Simulation summary

clean InN(0001)-2×2 with In adatoms, neutral Sc atom on In's site, 1.30 nm² cell by rev-vdW-DF2//r2SCAN+rVV10 (remark: r2SCAN+rVV10 missed its lab check) → ΔE_seg from layer 5 to an adatom position (negative values favour segregation) 3.41 eV, adatom-bearing-site surface segregation energy relative to the fifth atomic layer (negative if favorable) 0.41 eV, ΔE_seg, 5th atomic layer → threefold outermost-layer site (< 0 if favourable) 0.27 eV, segregation energy from the fifth to the third atomic layer (negative if favorable) -0.20 eV
clean InN(0001)-2×2 with In adatoms, neutral Ge atom on In's site, 1.30 nm² cell by r2SCAN+rVV10 (remark: this method missed its lab check; the polar slab has an unscreened field) → ΔE_seg from layer 5 to an adatom position (negative values favour segregation) 0.19 eV, adatom-bearing-site surface segregation energy relative to the fifth atomic layer (negative if favorable) -0.15 eV, ΔE_seg, 5th atomic layer → threefold outermost-layer site (< 0 if favourable) 0.45 eV, segregation energy from the fifth to the third atomic layer (negative if favorable) -0.30 eV